rhombohedral MgLa₂HfO₆ in #146
functional: PBEsol
density ρ: 7.458 g/cm3
average nearest-neighbor distance: 2.117 Å
lattice constant a: 5.701 Å
cell parameter along the c axis: 13.68 Å
average La-site bond length (6 nearest neighbors): 2.561 Å

orthorhombic Ga₅ScN₆ in #25
functional: r2SCAN
density ρ: 5.541 g/cm3
average nearest-neighbor distance: 1.962 Å
lattice constant a: 3.229 Å
cell length b: 9.747 Å
cell parameter along the c axis: 4.548 Å
average Sc-site bond length (4 nearest neighbors): 2.075 Å

orthorhombic BaAuSn in #47
functional: PBEsol
density ρ: 8.227 g/cm3
average nearest-neighbor distance: 3.020 Å
lattice constant a: 4.632 Å
cell length b: 4.712 Å
cell parameter along the c axis: 8.377 Å
shortest Au nearest-neighbor distance: 2.736 Å

V2Ni in I4/mmm
functional: r2SCAN
density ρ: 7.170 g/cm3
average nearest-neighbor distance: 2.527 Å
lattice constant a: 2.978 Å
cell parameter along the c axis: 8.388 Å
average Ni-site bond length (8 nearest neighbors): 2.528 Å

triclinic V₂MoSe₆ in #1, P1-type ordering
functional: r2SCAN+D3(BJ)
density ρ: 6.072 g/cm3
average nearest-neighbor distance: 2.410 Å
lattice constant a: 6.646 Å
cell length b: 7.496 Å
cell parameter along the c axis: 8.105 Å

CaGeAs2 in I-42d
functional: PBEsol
density ρ: 4.372 g/cm3
average nearest-neighbor distance: 2.546 Å
lattice constant a: 6.936 Å
cell parameter along the c axis: 8.292 Å
average Ca-site bond length (4 nearest neighbors): 2.953 Å

spinel ZnGa₂O₄, ε_biax = +1.5% in the (001) plane
functional: HSE06
density ρ: 6.054 g/cm3
average nearest-neighbor distance: 1.980 Å
shortest center-to-vertex distance in the Zn coordination polyhedron: 1.992 Å
longest Zn–neighbour distance in the first coordination sphere: 1.992 Å
ε⊥ (normal to the (001) plane): -1.708 %
expt.: unstrained ZnGa2O4 (spinel, Fd-3m): density 6.08 g/cm³ (X-ray density)

trigonal NiAuAl₄ in #156
functional: r2SCAN
density ρ: 6.745 g/cm3
average nearest-neighbor distance: 2.608 Å
lattice constant a: 2.870 Å
cell parameter along the c axis: 12.55 Å
average Au-site bond length (12 nearest neighbors): 2.818 Å